Calculations on orthorhombic AgCu5 (Cmmm, #65) with HISS yield an electronic DOS in a window of about ±0.2 eV centered on the Fermi energy of 0.216 states/eV per atom.

With PBEsol, we obtain for rhombohedral SrSnSe2 (R-3m, #166) a theoretical minimum vertical band gap of 0.949 eV.

Calculations on wurtzite MgSe (P63mc) (+1.5% uniaxial strain along [11-20], other dimensions held) with LDA yield a theoretical minimum vertical band gap of 2.458 eV. In experiments on unstrained MgSe (zinc blende, F-43m), the band gap is 4.05 eV (300 K).

Calculations on orthorhombic Rb4AuCl3 (Cmmm, #65) with TPSS yield a theoretical minimum vertical band gap of 3.669 eV.